cubic diamond (C), chromium at a substitutional site (Cr_{C}), charge 0, spin 1, about Td symmetry, nucleus: C with 4 C at 1.54 to 1.56 Å, 2.96 Å from the atom with the most spin, mean of 12 alike by PBEsol on HSE06 geometries => A_iso(¹³C) -0.48 MHz, axial component b of the carbon-13 hyperfine tensor (A∥ = a + 2b) 0.77 MHz, net spin within the atom's Voronoi cell 0.000 electrons
4H-SiC, boron–magnesium complex (B_{C}–Mg_{Si}), 4H polytype, charge -2, spin 1/2, on the quasi-cubic site of C and the quasi-cubic site of Si, about C3v symmetry, nucleus: C with 4 Si at 1.89 to 1.91 Å, 5.23 Å from the atom with the most spin by hybrid DFT (HSE06) => A_iso(¹³C) 7.71 MHz, axial component b of the carbon-13 hyperfine tensor (A∥ = a + 2b) 0.16 MHz, net spin within the atom's Voronoi cell 0.002 electrons, s contribution to the site's PAW-sphere spin magnetisation 0.001 electrons